PET-OMAD-S (machine-learned potential) gives Cs2KInCl6 (R-3) (remark: doubtful: the cell and its end members may not have kept one structure) an energy of mixing from K3InCl6 and Cs3InCl6 in the R-3 structure of -20.62 meV/atom.